Simulation summary

Compound  Space group  System  Functional  IP [eV]
SnGe2SeTe2  P3m1  (11-20) surface, 4.2 Å film  PBEsol  4.8
ScGa3C3  #187  (11-20) slab, 6.9 Å film  r2SCAN  3.8